According to HSE06 on r2SCAN+rVV10 geometries, a T-phase (P42/nmc) Hf0.5Zr0.5O2 (001) film with 2 layers of metal ions and vacuum on both sides (3.6 x 3.6 x 5.2 Å reference cell for hkl, interleaved Hf and Zr planes, top and bottom surfaces each with 2 H2O adsorbed per 26 Å² cell) (remark: not checked against measurements; it may have no barrier to the lower form; sensitive to the arrangement of H; only metastable) has a magnitude of the vacuum-level offset between the two faces of 0.53 eV.
According to PBEsol on r2SCAN+rVV10 geometries, a cubic AlN (110) slab model (rock salt, Fm-3m, 10 cation layers, no substrate) (2×2 lateral supercell (A = 46 Å²), top and bottom surfaces each carrying 2 H2O) (remark: not checked against measurements; sensitive to the arrangement of H) has a magnitude of the vacuum-level offset between the two faces of 0.00 eV.
At the r2SCAN on r2SCAN+rVV10 geometries level, a free-standing (112) film of 8 cation layers cut from tetragonal (P42/nmc) ZrO2 (indexed on a 3.6 × 3.6 × 5.2 Å cell, bare) (remark: not checked against measurements; it may have no barrier to the lower form; only metastable) shows a magnitude of the vacuum-level offset between the two faces of 0.01 eV.